Simulation summary

Formula, Space group, Case, Functional, Remark, Result
MnPd2In, Fm-3m, -0.75% biaxial strain in the (001) plane, DFT (LDA), -, net magnetic moment 0.99 μB per atom
SrCP₂, #166, -, DFT-r2SCAN, -, theoretical smallest direct gap 1.173 eV
Ga₃B₄P₇, #160, -, DFT-PBEsol, -, bulk modulus 116 GPa
Ag2MnPbS4, I-42m, -, DFT-HSE06, doubtful: it relaxed to a cell whose proportions differ from the given one's by over 8%, largest spin moment on one atom 4.474 μB
ZnCo₃, #123, -, DFT-HSE06, -, elastic constant C44 102.0 GPa; largest spin moment on one atom 2.071 μB
Pt₂TiZrCa, #119, -, SCAN+rVV10, -, volume 21.1 Å³ per atom
AgK₄Cl₅, #166, -, DFT-r2SCAN, -, mean electron effective mass 0.65 electron masses
TlVOBr3Cl, P1, -, DFT (LDA), -, bulk modulus 28 GPa
ZrHf₃CN₃, #221, -, DFT-HSE06, -, bulk modulus 275 GPa
In₂CuLiTe₄, #121, -, DFT-HSE06, -, theoretical band gap 1.19 eV
ZnSnCl6, R-3, -, DFT-PBEsol, -, mean electron effective mass 0.48 electron masses
Mg2CdTe3, Cc, -, TM, -, formation energy -0.67 eV per atom
Ba2MgRh, R3m, -, MACE-MPA-0 (machine-learned potential), -, shear modulus (Hill average) 4.53 GPa; Young's modulus (Hill average) 12.04 GPa; elastic constant C11 31.88 GPa; elastic constant C12 25.45 GPa; elastic constant C13 1.68 GPa; elastic constant C33 11.35 GPa
IrGaS, Pmn21, -, DFT-HSE06, -, bulk modulus 146 GPa
YLiSSe, #160, -, DFT-r2SCAN, -, volume 21.8 Å³ per atom
RhIrMoW, #47, -, DFT-PBEsol, -, theoretical band gap 0.00 eV